Simulation summary

We ran r²SCAN on La2Mn2O3Te2 (space group I4/mmm) (on the lattice of La2Mn2O3Se2) (remark: without LO-TO splitting) and found that its maximum zone-center phonon frequency (no LO-TO splitting) is 454 cm⁻¹.